Li4Cd5V8O27 [P3]
functional: HSE06
calculated bandgap energy: 2.10 eV